Simulation summary

With r2SCAN on HSE06 geometries, we obtain for the (B_Si + Zn_Si) complex in silicon (Si) (charge 0, spin 1/2, about Cs symmetry, nucleus: Si with 4 Si at 2.36 to 2.37 Å, 3.81 Å from the atom with the most spin, mean of 2 alike, the higher in isotropic coupling's size of 2 such) (remark: the ground state is unsure; probably depends on the cell's size; the isotropic part lacks core polarization) an isotropic ²⁹Si hyperfine coupling a of -11.4 MHz and an axial ²⁹Si hyperfine coupling b (A∥ = a + 2b) of -3.98 MHz.